Na2Sb2SeS3 (Pm) | CAM-B3LYP (remark: doubtful: it includes the strain energy of another functional's geometry) | alloy formation enthalpy from the R-3m parent compounds NaSbSe<sub>2</sub> and NaSbS<sub>2</sub>: -23.45 meV per atom